## Zn4BeSi2O8(O2) (space group P21)
r2SCAN results
formation energy: -2.1 eV per atom

## Hf2V2C3 (space group R-3m)
r2SCAN results
formation energy: -0.7 eV per atom